DFT results

Compound & Space group & System & Theory & Remark & Result & experiment \\
\hline
CrMn$_2$Ni & P4/mmm, tetragonal & - & DFT (LDA) & doubtful & electronic density of states near the Fermi level (within about 0.2 eV) 1.112 states/eV per atom; mean carrier speed at the Fermi energy 1.938 10⁵ m/s; degree of spin polarisation around E$_F$ -14.81 %; largest on-site spin moment 2.800 Bohr magnetons & - \\
Pd$_5$ZnAs & P4/mmm, tetragonal & - & DFT-r2SCAN & without LO-TO splitting & maximum zone-center phonon frequency (no LO-TO splitting) 238 1/cm & - \\
CoWF$_6$ & R$\bar{3}$, rhombohedral & - & DFT-HSE06 & doubtful & calculated energy gap 1.8 eV & - \\
TiNbO$_4$ & I$\bar{4}$m2, tetragonal & +1% uniaxial strain along [001] & DFT-HSE06 & - & calculated energy gap 0.0 eV & - \\
Li$_4$CuSi & P4/mmm, tetragonal & - & DFT-PBEsol & doubtful: the cell is unstable against strain in DFT & C$_{11}$ 6.53 GPa; C$_{12}$ 43.44 GPa; C$_{13}$ 20.86 GPa; C$_{33}$ 32.05 GPa; C$_{44}$ 8.09 GPa & - \\
SrCu & R$\bar{3}$m, rhombohedral & - & vdW-DF-C09 & - & volume 29 Å³ per atom & - \\
Hg$_2$SiS$_4$ & I$\bar{4}$, tetragonal & - & DFT-PBEsol & - & electron effective mass 0.20 m_e & - \\
AuFe$_2$Zn & P4/mmm, tetragonal & - & PET-OMat-S (machine-learned potential) & - & lowest zone-center optical phonon frequency (negative if imaginary) 106.7 1/cm & - \\
CoNiAl$_2$ & P4/mmm, tetragonal & on the lattice of CoNiZn2 & DFT-r2SCAN & - & average nearest-neighbor distance 2.459 angstrom; mean Al-site bond distance (CN = 8) 2.459 angstrom & - \\
In$_2$PdNi & P4/mmm, tetragonal & +2.25% shear strain between [001] and [100] & DFT (LDA) & without LO-TO splitting & maximum zone-center phonon frequency (no LO-TO splitting) 203 1/cm & - \\
ScTe (scandium monotelluride) & P6$_3$/mmc, hexagonal & +1.6% biaxial strain in the (0001) plane, other dimensions held & DFT-PBEsol & - & lowest zone-center optical phonon frequency (negative if imaginary) 73.49 1/cm & - \\
Y$_2$Sc$_2$Ge$_2$N & I4/mmm, tetragonal & - & DFT-r2SCAN & - & room-temperature resistivity 111 μΩ cm & - \\
Ca$_2$Cd$_2$AsS$_2$Cl & Imm2, orthorhombic & on the lattice of Ca2Mg2AsS2Cl & DFT-r2SCAN & - & average nearest-neighbor distance 2.688 angstrom; mean Cd-site bond distance (CN = 6) 2.794 angstrom & - \\
Zn$_2$TeS & Pmc2$_1$, orthorhombic & - & DFT-HSE06 & - & calculated energy gap 2.2 eV & ZnS0.5Te0.5 (alloy): band gap 2.36 eV \\
RbClF$_2$ & R$\bar{3}$m, rhombohedral & on the lattice of CsClF2 & DFT-r2SCAN & - & static k value 8 & - \\
Cd2BeSeTe2 & Imm2 & - & DFT-PBEsol & - & transverse acoustic velocity v$_T$ in polycrystalline form 1.830 km s⁻¹; Debye temperature Θ$_D$ from the average sound velocity 201.8 K & - \\